* Ba(XeF2)5(AsF6)2 (space group No. 69): DFT-HSE06 theoretical smallest valence-to-conduction band separation at the same k-point 5.11 eV, theoretical E_gap with SO coupling 4.79 eV, ρ 3.82 g/cm^3, energy relative to competing phases -25 meV atom⁻¹
* K2CuO3 (space group No. 71): DFT-r2SCAN theoretical smallest valence-to-conduction band separation at the same k-point 0.37 eV
* ferrous phosphite (space group No. 2): r2SCAN+U mean atomic volume 12.2 Å^3/atom
* CsInS2 (space group No. 166): DFT-HSE06 theoretical smallest valence-to-conduction band separation at the same k-point 3.12 eV
* KLaTc2O6 (space group No. 123): DFT-r2SCAN mean atomic volume 12.4 Å^3/atom
* Ra2AcSbO6 (space group No. 148): DFT-HSE06 theoretical VBM–CBM gap 5.04 eV
* Rb2C2 (space group P-62m): DFT-r2SCAN ρ 2.95 g/cm^3, energy relative to competing phases 227 meV atom⁻¹, cohesive energy of the solid 3.99 eV atom⁻¹
* natisite-type lithium titanosilicate: r2SCAN+D4 enthalpy of formation -2.99 eV atom⁻¹